Relaxed structures from a DFT study of the gas-phase protolysis RuCp2 + HBr → RuCpBr + CpH

They can include metastable forms and fragments. Learned potentials proposed many of the starting structures.

A free molecule (1 Br, 5 C, 5 H and 1 Ru atoms, singlet), relaxed in ωB97X-D3(BJ):
12
pbc="F F F"
Ru 0.07 0.797 0.946
Br -0.103 1.291 3.27
C 0.867 -0.917 0.071
H 1.642 -1.528 0.532
C 1.083 0.189 -0.819
H 2.052 0.57 -1.14
C -0.188 0.731 -1.173
H -0.359 1.601 -1.805
C -1.199 -0.03 -0.5
H -2.273 0.152 -0.546
C -0.55 -1.059 0.265
H -1.042 -1.797 0.897

The products' complex (1 Br, 10 C, 11 H and 1 Ru atoms, singlet), relaxed in ωB97X-D3(BJ):
23
pbc="F F F"
Ru -0.165 0.279 0.04
C 0.201 -1.819 0.021
H -0.091 -2.387 -0.863
C 1.445 -1.105 0.198
H 2.255 -1.042 -0.53
C 1.369 -0.456 1.452
H 2.164 0.178 1.849
C 0.364 -1.209 2.313
H 0.812 -2.106 2.785
C -0.579 -1.574 1.175
H -1.585 -1.972 1.315
C 0.682 1.561 -1.563
H 1.736 1.833 -1.613
C -0.331 2.271 -0.888
H -0.205 3.182 -0.308
C -1.582 1.555 -1.065
H -2.539 1.846 -0.638
C -1.328 0.411 -1.848
H -2.059 -0.338 -2.15
C 0.083 0.378 -2.115
H 0.602 -0.385 -2.697
Br -1.148 1.492 2.044
H -0.1 -0.592 3.088
